Computed values

trigonal Nb₂ZrN₃ (P3̄m1), lattice parameters set to TiNb₂N₃ values
functional: PBE
mean density of states in a window of roughly ±0.2 eV centred on EF: 0.383 states/eV per atom